DFT results

With DFT-r2SCAN, we obtain for the (100) surface of La2SnSe5 [Pbam] (4.0 Å film) a mean nearest-neighbour (NN) spacing of 2.856 Å, a z_max − z_min of the slab's atomic positions of 3.361 Å and a shortest interatomic distance d_min of 2.751 Å.

With DFT-r2SCAN, we obtain for NbTa8 [I4/mmm] an atomic volume of 18 Å³/atom.

With DFT-PBEsol, we obtain for a (110) film of MgZn2Zr (approx. thickness 9 Å, In instead of the outermost Mg) a mean nearest-neighbour (NN) spacing of 2.805 Å, a thickness excluding van der Waals radii of 7.122 Å and a first-neighbor distance from a substitutional site to the film's host atoms of 2.819 Å.

Calculations on NiOS2Sr [Cmcm] with DFT (LDA) yield a computed electronic band gap of 0.0 eV.

With DFT-PBEsol, we obtain for the (11-20) facet of CoFe2Mn [P-6m2] (thickness t = 4.9 Å) an electron work function of 4.0 eV.

Calculations on Re on the Mn site (Re(Mn)) in FeMnSn4 [I422] (1/4 substitution) with DFT-r2SCAN yield a near-Fermi-level density of states (DOS, window half-width ≈ 0.4 eV) of 0.480 states/eV per atom, an electron spin polarization in an energy window around E_F of -18.01 %, a net spin magnetic moment per cell of 18.02 Bohr magnetons and a largest atomic spin magnetic moment of 3.562 Bohr magnetons.

With DFT-HSE06, we obtain for Rh2AsSb [P21/c] a computed electronic band gap of 0.0 eV.

Calculations on Sb on the Se site (Sb(Se)) in Cd3MgSe4 [P-43m] (1/16 substitution) with DFT-HSE06 (remark: doubtful: it includes the strain energy of another functional's geometry) yield a ΔE_sub of 3.1 eV.

With TASK, we obtain for a sheet of Bi2I2SSe [Pm] (number of layers: 1) (remark: doubtful) an ionization energy of 6.4 eV.

Calculations on a neutral O interstitial defect (O(i)) in Ge4SSe4Sn [Cm] (30-atom cell, chemical potentials of the pure elements) with SevenNet-0 (machine-learned potential) (remark: doubtful: it relaxed to a cell whose proportions differ from the given one's by over 8%) yield an E_f of -1.5 eV.

Calculations on the (101) surface of Mo4Rh5Zn [P4/mmm] (10.8 Å film) with DFT-PBEsol yield a surface formation energy of 3.0 J/m2.

With DFT-HSE06, we obtain for Al5Ti4 [I4/mmm] a computed electronic band gap of 0.0 eV.

Calculations on the (100) facet of Pb4Se3Te [Imm2] (thickness t = 9.3 Å) with DFT-r2SCAN yield an ionization energy of 4.5 eV.

Calculations on the (100) surface of V2WSi2 [P4/mbm] (16.1 Å film) with DFT-PBEsol yield a computed electronic band gap of 0.0 eV.

With DFT-r2SCAN, we obtain for a neutral Ge-site vacancy (V(Ge)) (site 3 of 5) in Al4Ba7Ge9 [Fmm2] (supercell size: 40 atoms) a mean outward NN displacement Δr around the defect of -0.119 Å and a greatest distance moved by any host atom of 0.329 Å.

With DFT-r2SCAN, we obtain for AuIr2Zn4 [Cmmm] a cell length a of 5.903 Å, a lattice parameter b of 8.577 Å and a unit-cell edge length c of 4.241 Å.

With DFT-r2SCAN, we obtain for the (100) surface of Ti2RuNiGe2 [Pmn21] (7.6 Å film) a surface formation energy of 2.2 J/m2.

Calculations on the (11-20) facet of Al3As3InP [P3m1] (thickness t = 10.1 Å) with DFT-PBEsol yield a surface formation energy of 0.6 J/m2.

Calculations on Fe5Co6Si [Immm] with HSE12s yield a computed electronic band gap of 0.0 eV.

With DFT-PBEsol, we obtain for Pd3V2 [I4/mmm] a lowest zone-center optical phonon frequency (negative if imaginary) of 96.65 cm⁻¹.

Calculations on GeHf2O8Si [C2] with DFT-r2SCAN yield a cell length a of 6.759 Å, a lattice parameter b of 10.45 Å and a unit-cell edge length c of 4.780 Å.

With DFT-PBEsol, we obtain for the (100) surface of Mg3ZnO4 [Imm2] (5.2 Å film) an ionization energy of 5.2 eV.

With MACE-MPA-0 (machine-learned potential), we obtain for a neutral Ba vacancy (site 2 of 2) in Ba3CaIr2O9 [P-3m1] (30-atom cell, from the pure elements) an E_f of 6.3 eV.

Calculations on AgLa8Rh5 [I-4] with HSE12s yield a near-Fermi-level density of states (DOS, window half-width ≈ 0.4 eV) of 0.505 states/eV per atom.